First-principles data

Crystal  Symmetry  Functional  Remark  Formation energy [eV per atom]  experiment
YSc4N5  R-3m  PET-OMAD-S (machine-learned potential)  -  -2.02  -
Mn4K2O7  P-31m  PBE+U  -  -1.93  -
GeBi2Te4  I-4m2  r2SCAN meta-GGA  -  -0.06  GeBi2Te4 (R-3m): formation enthalpy -149.8 kJ/mol, or -0.2218 eV/atom (298 K, EMF)
Mo2W5Ta  Pm  optB86b-vdW  doubtful: it includes the strain energy of another functional's geometry  -0.04  -
AgCu2In  F-43m  optB88-vdW  -  0.13  -
Ti2PbBaO6  Amm2  MACE-MPA-0+D3(BJ) (machine-learned potential)  -  -2.92  -
Pt3TiS4Se4  P2/m  r²SCAN+rVV10  doubtful: it includes the strain energy of another functional's geometry  -0.63  -
SnHf2SiO8  I-4m2  DFT (PBEsol)  -  -2.78  -
NbTaP2  Cm  DFT (PBE)  -  -1.00  -
Al7CoTi4  Imm2  SCAN  doubtful: it includes the strain energy of another functional's geometry  -0.42  -
YGdP2  R-3m  PET-OMat-S (machine-learned potential)  -  -1.64  -
AlTi  P-6m2  DFT (PBE)  -  -0.25  AlTi (P4/mmm): formation enthalpy -75 kJ/mol (298 K)
CdNiV  Amm2  DFT (PBE)  -  0.31  -
AlGa2SbAs2  P3m1  PET-MAD-S 1.6 (machine-learned potential)  -  -0.36  -
Cu3Fe  P4/mmm  DFT (PBEsol)  -  0.20  -
MgSiSb2  R3m  PET-OMAD-S (machine-learned potential)  doubtful: it includes the strain energy of another functional's geometry  0.10  -